formula	space group	system	functional	remark	result
YbPtSb	F-43m	neutral Pt vacancy, 24-atom cell	HSE12	-	density of states within about 0.4 eV of the Fermi level 0.568 states/eV per atom
Ru4VZr5	P4/mmm	(101)-oriented surface, 12.7 Å thick	HSE	doubtful	spin polarisation near the Fermi level -10.43 %
InAu2Ca	Fm-3m	point defect Ga_Au, site fraction 1/16	PET-OMAD-S (machine-learned potential)	-	substitution energy 0.42 eV
SnPbSeTe	P2/m	point defect S_Te (next to 2 Pb and 4 Sn), dopant: S, 12.5%	HSE	-	calculated gap between filled and empty levels 0.151 eV